Simulation summary

Crystal; Symmetry; System; Functional; Calculated energy band gap [eV]; expt.
KHI2; I4/mcm; -1.5% biaxial strain in the (001) plane; DFT-PBEsol; 3.74; -
Sr3S2Te; P-3m1; -; hybrid DFT (HSE06); 2.24; -
Lu₃AlC; No. 221; lattice fixed to that of Y₃AlC; hybrid DFT (HSE06); 0.00; -
CaCuN; P42/mmc; -; DFT (LDA); 0.40; -
TiSi₄C₅; No. 82; -; hybrid DFT (HSE06); 2.69; -
CaF₂ (calcium difluoride); No. 225; under uniaxial strain of -0.75% in the [110] direction; mTASK; 11.28; unstrained CaF2 (Fm-3m): band gap = 11.8 eV
Mg₃ZnSe₄; No. 215; -; r²SCAN+D3(BJ); 2.82; -
MgCdPb₂As₄; No. 82; -; HSEsol+SOC; 0.00; -
MgCd₃S₃Se; No. 156; -; hybrid DFT (HSE06); 2.01; -
SrS₃ (strontium trisulfide); No. 7; -; DFT (r2SCAN); 1.50; -
Ru₂GaP; No. 123; -; HISS; 0.00; -
stannite-type Cu₂ZnSiTe₄; -; -; hybrid DFT (HSE06); 1.11; band gap = 1.47 eV (tetragonal)